Simulation summary

1. Cu2 S3 Ti1 (C2/m, #12), (40$\bar{1}$) surface plane, top layer CuS, then S, from the bulk band edges: hybrid DFT (HSE06) electron affinity χ 4.7 eV
2. 2H-tungsten(IV) selenide, vacancy-H pair (V$_{\mathrm{W}}$–H$_{\mathrm{i}}$): hybrid DFT (HSE06) (remark: another spin is within 0.1 eV) μ$_{spin}$(q = +1) 0 μ_B, μ$_{spin}$(q = 0) 1 μ_B, μ$_{spin}$(q = -1) 0 μ_B